Simulation summary

Compound; Space group; Case; Functional; Remark; Computed VBM–CBM gap [eV]; measured
LaIrAs; I41md; -1.5% axial strain in the [100] direction; DFT (r2SCAN); -; 0.00; unstrained LaIrAs (I41md): band gap = 0 eV (a metal, no gap)
GeSi7; P-4m2; -; DFT (LDA); -; 0.43; -
CaVF5; Immm; -; DFT (PBEsol); "not the ground state; doubtful: it relaxed to a cell whose proportions differ from the given one's by over 8%"; 0.00; -
Bi3RuFe2O9; P-3m1; -; GAM; -; 0.00; -
C7H4Br2Se; P21/m; -; HSE06+D3(BJ); -; 1.73; -
RbCaClBr2; Cmcm; on the lattice of KCaClBr2; PBE0; -; 6.67; -
Pd4Ni; R-3m; no spin; DFT (PBEsol); -; 0.00; -
LaLuSe3; Pnma; -; sX-LDA; -; 2.41; -
Ta5Cr4; I4/mmm; at the lattice parameters of Ta5W4; DFT (r2SCAN); -; 0.00; -
Cd4Mg3ZnS2Te6; Cm; strained +3% in shear between [010] and [100]; hybrid DFT (HSE06); -; 1.77; -
sodium zinc antimonide; P4/nmm; (001) biaxial strain, ε = +1.5%; DFT (LDA); -; 0.00; -
α-sodium monouranate; -; strained +1.5% in shear between [100] and [010]; DFT (PBEsol); -; 1.89; -
BaOsGeO6; P312; -; SCAN0; -; 2.64; -
La2Y3LuO9; P3m1; uniaxially strained by -3.6% along [0001], zero transverse strain; HSE06@PBE; -; 5.63; -
Cd6Cu; R-3; -; hybrid DFT (HSE06); -; 0.00; -
B2Cl3I3; P-6; under 1 GPa; B3LYP; -; 3.88; -
ScZn3AlO6; R3m; at 3 GPa; evGW0@r²SCAN; -; 4.55; -
CuCo3Al2; P4/mmm; -; hybrid DFT (HSE06); -; 0.00; -
Ga7NP3As3; R3m; under 3 GPa; DFT (r2SCAN); -; 0.00; -
rhombohedral arsenic(III) telluride; -; (0001) biaxial strain, ε = +0.75%; rev-vdW-DF2; -; 0.00; unstrained As2Te3 (monoclinic, C2/m): band gap = 1.0 eV (0 K)
tin(IV) selenide; C2/c; -; DFT (PBEsol); -; 0.00; SnSe2 (P-3m1): band gap = 1.0 eV (n-type)
tin monocarbide; P3m1; -; MS-PBEl; -; 0.79; -
C14H24Pb2; C2/m; -; rVV10; -; 3.81; -
VFe3; Pm-3m; -; rSCAN; doubtful; 0.00; -
PbZn2SeTe2; P3m1; at 2 GPa; hybrid DFT (HSE06); -; 0.50; -
La2Cu2O5; Pbam; (001) biaxial strain, ε = -1.2%; BEEF-vdW; -; 0.00; -
YScSb; P4/nmm; -; v2-sregTM; -; 0.00; -
CdCl3; C2; -; M06-SX; -; 4.58; -
Co2LiSi; Fm-3m; -; vdW-DF; -; 0.00; -
MnAg5; Cmmm; -; AM05; -; 0.00; -
Ti5AgIn4; P4/mmm; -; DFT (r2SCAN); -; 0.00; -
Hf2RuPdP2; P-4m2; -; hybrid DFT (HSE06); -; 1.22; -